Compound & Case & Method & Remark & Result \\
\hline
freestanding (010)-oriented HfO$_2$ thin film 6 cation layers thick, cut from the ferroelectric orthorhombic Pca2_1 phase & polar axis c, 2×1 cell, bare, 2 La for Hf and 1 O vacancy per 53 Å² cell, dopants in the middle layers & one-shot HSE06 on r²SCAN+rVV10 orbitals and geometries & not checked against measurements; includes the doped film's leaving its phase & solution energy (taking up hexagonal La2O3 and giving off monoclinic HfO2) -0.419 eV per La \\
a free-standing (100) film of 6 cation layers cut from polar orthorhombic (Pca21) Hf0.5Zr0.5O2 & polar axis c, Hf and Zr in alternate planes, 1×2 cell, bare, doped with 1 La for Hf and 1 F for O per 51 Å² cell, dopants in the outermost cation layer at the face with the lower vacuum level before doping & one-shot HSE06 on r²SCAN+rVV10 orbitals and geometries & not checked against measurements; the doped film is only metastable & solution energy (taking up hexagonal La2O3 and HF and giving off monoclinic HfO2 and H2O) -2.426 eV per La \\
freestanding (001)-oriented ZrO$_2$ thin film 6 cation layers thick, cut from the ferroelectric orthorhombic Pca2_1 phase & Ps ∥ c, 1×2, 2 OH⁻ added on the face the polarization points toward and 2 H⁺ on the opposite face, 1 La for Zr with 1 F for O per 53 Å² cell, dopants in the first cation layer at the face the polarization points away from & one-shot HSE06 on r²SCAN+rVV10 orbitals and geometries & not checked against measurements & solution energy (taking up hexagonal La2O3 and HF and giving off monoclinic ZrO2 and H2O) -2.585 eV per La \\